Calculated properties

The (010) surface of RhBi2 (space group P-1) (12.8 Å film) was studied in hybrid DFT (HSE06) (remark: doubtful: it includes the strain energy of another functional's geometry), where its surface energy equals 0.76 J/m2.
a (100)-oriented tetragonal intermetallic SrCuGa2Al surface (space group I-4m2) (6.3 Å slab) was studied in DFT (r2SCAN), where its surface energy equals 1.05 J/m2.
Within hybrid DFT (HSE06), the (11-20) surface of Cd2Zn2S3Se (space group R3m) (6.0 Å film) is found to have a surface energy of 0.41 J/m2.
a (100)-oriented tetragonal intermetallic Cr4Ga surface (space group I4/m) (9.5 Å slab) was studied in SevenNet-l3i5 (machine-learned potential), where its surface energy equals 3.17 J/m2.
a (100)-oriented tetragonal intermetallic U2W surface (space group I4/mmm) (8.5 Å slab) was studied in HSE12s (remark: doubtful: it includes the strain energy of another functional's geometry), where its surface energy equals 2.27 J/m2.
Within hybrid DFT (HSE06), a (001)-oriented tetragonal La2 Mg2 N1 Sb2 surface (space group I4/mmm) (8.0 Å slab) (remark: doubtful: it includes the strain energy of another functional's geometry) is found to have a surface energy of 0.41 J/m2.
a (110)-oriented monoclinic intermetallic CrPd3Au surface (space group C2/c) (8.6 Å slab) was studied in DFT (r2SCAN) (remark: not the ground state), where its surface energy equals 1.53 J/m2.
Within r²SCAN+SOC, a (100) slab of tetragonal Mg2Ir2Si (magnesium iridium silicide) (space group P4/mbm) (6.1 Å slab) is found to have a surface energy of 1.90 J/m2.
The (100) surface of ScCo2BSi (space group I4mm) (7.2 Å film) was studied in DFT (r2SCAN), where its surface energy equals 2.67 J/m2.
Within DFT (PBEsol), the (010) surface of Ba4SbBr5 (space group C2/m) (7.4 Å film) is found to have a surface energy of 0.38 J/m2.
Within DFT (PBEsol), a (100)-oriented orthorhombic Pb2 S1 Se2 Sn1 surface (space group Imm2) (8.5 Å slab) is found to have a surface energy of 0.32 J/m2.
Within PET-OMAD-S (machine-learned potential), a (001) slab of tetragonal mercuric sulfide (HgS) (space group P42/mnm) (12.5 Å slab) is found to have a surface energy of 0.27 J/m2.
Within DFT (PBEsol), a (101) slab of tetragonal Ti2Rh4Ni2B (titanium rhodium nickel boride) (space group I4/mmm) (17.7 Å slab) is found to have a surface energy of 2.49 J/m2.
Within MS-PBEl, a (010) slab of orthorhombic Cd2HgTe3 (cadmium mercury telluride) (space group Imm2) (6.9 Å slab) (remark: doubtful: it includes the strain energy of another functional's geometry) is found to have a surface energy of 0.19 J/m2.
Within optB88-vdW, the (101) surface of CaY2Au3 (space group P4/mmm) (10.1 Å film) (remark: doubtful: it includes the strain energy of another functional's geometry) is found to have a surface energy of 1.29 J/m2.
Within DFT (PBEsol), a (10-10)-oriented hexagonal intermetallic Ti6CuGa2 surface (space group P-62m) (12.6 Å slab) is found to have a surface energy of 2.22 J/m2.
Within DFT (PBEsol), a (110)-oriented tetragonal intermetallic RhAuCu2 surface (space group P4/mmm) (3.9 Å slab) is found to have a surface energy of 1.81 J/m2.
Within hybrid DFT (HSE06), a (110)-oriented tetragonal intermetallic Ca3MgAg2 surface (space group P4/mmm) (10.3 Å slab) (remark: doubtful: it includes the strain energy of another functional's geometry) is found to have a surface energy of 0.56 J/m2.
a (110)-oriented cubic boron phosphide surface (14.4 Å slab) was studied in r²SCAN+rVV10 (remark: doubtful: it includes the strain energy of another functional's geometry), where its surface energy equals 2.31 J/m2.
a (11-20)-oriented rhombohedral ordered Sn0.25Ge0.75 surface (space group R-3) (5.2 Å slab) was studied in DFT (r2SCAN), where its surface energy equals 0.63 J/m2.
Within hybrid DFT (HSE06), a (100) slab of tetragonal MgVGe (magnesium vanadium germanide) (space group P4/nmm) (9.5 Å slab) (remark: doubtful: it includes the strain energy of another functional's geometry) is found to have a surface energy of 1.62 J/m2.
The (10-10) surface of NiGe (space group P6/mmm) (14.3 Å film) was studied in DFT (r2SCAN), where its surface energy equals 1.43 J/m2.
Within MACE-MPA-0 (machine-learned potential), a (010) slab of monoclinic cobalt monosilicide (CoSi) (space group P21/c) (8.7 Å slab) is found to have a surface energy of 1.89 J/m2.
The (0001) surface of Nb3W (space group R-3m) (3.7 Å film) was studied in PET-MAD-S 1.6 (machine-learned potential), where its surface energy equals 2.84 J/m2.
Within DFT (r2SCAN), a (111) slab of cubic Y6In2N (yttrium indium nitride) (space group Fm-3m) (11.1 Å slab) is found to have a surface energy of 1.06 J/m2.
Within PET-OMAD-S (machine-learned potential), a (001)-oriented monoclinic intermetallic LaGa3 surface (space group C2/m) (20.8 Å slab) is found to have a surface energy of 0.69 J/m2.
The (100) surface of In2Ga3P5 (space group I-4m2) (5.9 Å film) was studied in optB88-vdW (remark: doubtful: it includes the strain energy of another functional's geometry), where its surface energy equals 0.88 J/m2.
A (10-11) slab of rhombohedral magnesium hafnate (MgHfO3) (space group R-3) (13.1 Å slab) was studied in HSEsol (remark: doubtful: it includes the strain energy of another functional's geometry), where its surface energy equals 1.66 J/m2.
The (10-10) surface of SrPtIn (space group P-62m) (13.1 Å film) was studied in DFT (r2SCAN), where its surface energy equals 0.82 J/m2.
a (110)-oriented monoclinic Br1 F2 Hg1 Rb1 surface (space group P21/m) (7.8 Å slab) was studied in DFT (LDA) (remark: doubtful: it includes the strain energy of another functional's geometry), where its surface energy equals 0.25 J/m2.
a (110)-oriented tetragonal intermetallic TiRu2Al surface (space group P4/mmm) (4.3 Å slab) was studied in PET-OMat-S (machine-learned potential), where its surface energy equals 2.33 J/m2.
Within HSEsol, the (001) surface of Ca2RhN2 (space group I4/mmm) (12.2 Å film) (remark: doubtful: it includes the strain energy of another functional's geometry) is found to have a surface energy of 0.91 J/m2.